| formula | space group | functional | lattice parameter a [Å] | c [Å] | mass density [g/cc] | average nearest-neighbor distance [Å] | minimum distance from Hf to its nearest neighbors [Å] | largest Hf–ligand distance in the first coordination shell [Å] |
|---|---|---|---|---|---|---|---|---|
| ordered Hf0.75Zr0.25Se2 | #164 | r2SCAN+rVV10 | 3.762 | 24.80 | 6.876 | 2.675 | 2.671 | 2.671 |